Task: estimate the r²SCAN+SOC result for a substitutional arsenic impurity at the nitrogen site (As<sub>N</sub>) in N<sub>2</sub>SiSnTi<sub>4</sub> (space group P-6m2, hexagonal) (substitution level 1/8).
Answer: density of electronic states g(E) within roughly 0.4 eV on either side of the Fermi level 0.589 states/eV per atom

Task: estimate the r²SCAN+rVV10 result for neutral interstitial argon (Ar<sub>i</sub>) in CaGe<sub>2</sub>P<sub>2</sub> (space group R-3m, rhombohedral) (35-atom cell, chemical potentials of the pure elements).
Answer: E<sub>f</sub> 5.69 eV